First-principles data

Co$_2$Ga (No. 65) by MACE-MPA-0 (machine-learned potential) -> mean atomic volume 12.1 Å3/atom
zinc-blende CdTe (F-43m), +1.6% uniaxial strain along [001] by r²SCAN -> E$_{strain}$ 0.685 meV/atom, uniaxial stress σ (positive in tension) 0.395 GPa
Sr$_2$BiTaO$_6$ (No. 25), P = 4 GPa by vdW-DF2 -> CBM effective mass 1.70 m_0
SnSi3 (P-4m2) by GGA-PBE -> calculated energy band gap 0.25 eV